Computed values

At the GGA-PBE level, a nanosheet of S1 Se3 Sn2 (remark: doubtful: it includes the strain energy of another functional's geometry) shows an E$_{mix}$ (reference: SnS$_2$ and SnSe$_2$ sheets of the same type) of 4.914 meV atom⁻¹.